Simulation summary

Calculations on a Zn atom (bonded to 4 O; 3.76 Å from the defect) at interstitial H (charge +1; as a hydroxyl; nearest metals Ga at 2.3 Å, Zn at 2.6 Å, Zn at 2.8 Å, Ga at 3.3 Å and In at 3.5 Å) in amorphous InGaZnO4 of low density (5.24 g/cm³) with HSE06 on r²SCAN geometries (remark: such values missed their lab check; a learned potential made the glass) yield a nuclear quadrupole coupling constant C_Q of ⁶⁷Zn of -21.4 MHz.